Computed values

crystal & space group & system & functional & remark & result \\
\hline
Ag₂HgZrTe₄ & I4̄2m & - & PET-OMat-S (machine-learned potential) & - & isotropic shear modulus μ (Hill approximation) 6.50 GPa; Young's modulus (Voigt–Reuss–Hill average) 18.41 GPa; single-crystal elastic constant C11 40.76 GPa; single-crystal elastic constant C12 35.89 GPa; single-crystal elastic constant C13 33.92 GPa; single-crystal elastic constant C33 45.76 GPa \\
HfRhCo4 & F-43m & - & DFT-r2SCAN & - & volume 12.7 Å³ per atom \\
Rb2PdF6 & P-3m1 & - & r2SCAN+D3(BJ) & doubtful & mh* (harmonic average over directions) 7.086 m_0 \\
Rb2KTlI4 & P2/m & -1.2% uniaxial strain along [100] & rev-vdW-DF2 & - & strain-induced change in total energy 0.197 meV atom⁻¹; uniaxial stress (tension positive) -0.110 GPa \\
TaRuFeZn & Imm2 & - & HISS & - & calculated band gap 0.00 eV \\
MgPb₃O₄ & P4̄3m & - & HISS & - & calculated smallest valence-to-conduction band gap at the same k-point 2.218 eV; mh* (harmonic average over directions) 0.901 m_0 \\
InAl₂NAs₂ & P3m1 & under biaxial strain of -1.5% in the (0001) plane & DFT-r2SCAN & without LO-TO splitting & ω_max(Γ) 696 cm-1 \\
BiSbSTeSe & Cm & under biaxial strain of +2% in the (100) plane & HLE16 & - & calculated smallest valence-to-conduction band gap at the same k-point 0.656 eV \\
LuTi2Ga4 & I4/mmm & - & DFT-HSE06 & - & mean density of states in a window of roughly ±0.2 eV centred on EF 0.460 states/eV per atom \\
Ba₂BeN₂ & I4/mmm & uniaxial strain ε = -1.5% along [100] & mBEEF & - & calculated smallest valence-to-conduction band gap at the same k-point 1.356 eV \\
VWMoRu & F4̄3m & - & PET-OMAD-S (machine-learned potential) & - & bulk modulus B 264 GPa \\
LaAgSeS & P3m1 & - & DFT (LDA) & - & volume 25.4 Å³ per atom \\
Ta₄Cr & R3̄m & - & DFT (LDA) & - & calculated band gap 0.00 eV \\
Zn₄SO₃ & P4̄3m & - & DFT-r2SCAN & - & mass per unit volume 5.271 g/cm3; mean nearest-neighbour distance 2.036 angstrom; lattice parameter along the a axis 4.756 angstrom; mean S–neighbor distance (4 nearest neighbors) 2.238 angstrom; mean O–neighbor distance (4 nearest neighbors) 2.007 angstrom \\
Ba₈Ni₃Pt & R3̄m & - & DFT-HSE06 & - & mean density of states in a window of roughly ±0.4 eV centred on EF 0.535 states/eV per atom; E_mix (ref. Ba₂Pt and Ba₂Ni, both R3̄m) 1.565 meV atom⁻¹ \\
Hf₂ZrS₅Se & Cm & - & r2SCAN+D3(BJ)-ATM & - & volume 23.2 Å³ per atom \\
Sr₃NF₃ & Pm3̄m & - & DFT-r2SCAN & - & mass per unit volume 4.058 g/cm3; mean nearest-neighbour distance 2.575 angstrom; lattice parameter along the a axis 5.151 angstrom; average distance from the Sr site to its 6 nearest neighbors 2.575 angstrom \\
HgZnSSe & P3m1 & under biaxial strain of +1% in the (0001) plane & PET-MAD-S 1.6+D3(BJ) (machine-learned potential) & - & strain-induced change in total energy 1.391 meV atom⁻¹; ⟨σ∥⟩ (tension positive) 0.905 GPa \\
Mo₂Ru₃Ni & P6̄m2 & - & HSEsol & without LO-TO splitting & ω_max(Γ) 297 cm-1 \\
Ba₂SrSO₆ & Fm3̄m & - & DFT-r2SCAN & - & mass per unit volume 5.943 g/cm3; mean nearest-neighbour distance 2.009 angstrom; lattice parameter along the a axis 8.183 angstrom; average distance from the S site to its 6 nearest neighbors 1.695 angstrom \\
beta-SeO2 & Pmc21 & +1.6% biaxial strain in the (001) plane, other dimensions held & rVV10 & - & calculated smallest valence-to-conduction band gap at the same k-point 3.347 eV \\
MgYAu₂Zn₂ & P3̄m1 & - & DFT-HSE06 & - & mean density of states in a window of roughly ±0.2 eV centred on EF 0.384 states/eV per atom \\
RhNiCuIn & F4̄3m & - & AM05 & - & mean density of states in a window of roughly ±0.2 eV centred on EF 0.319 states/eV per atom; avg. Fermi velocity vF 5.622 10⁵ m/s \\
VMn2 & I4/mmm & - & DFT-HSE06 & - & bulk modulus B 261 GPa \\